r²SCAN run on Mg3CdS4 (space group P-43m, No. 215) finished: density ρ = 2.79 g/cm^3, E_hull (compound itself excluded from the hull) = 24 meV/atom, cohesive energy (E_coh) = 3.69 eV per atom
r²SCAN run on Lu3Ni2Ga4 (space group P-6, No. 174) finished: density ρ = 9.78 g/cm^3, E_hull (compound itself excluded from the hull) = 17 meV/atom, cohesive energy (E_coh) = 4.42 eV per atom, electronic density of states at the Fermi level N(E_F) = 0.38 per eV per atom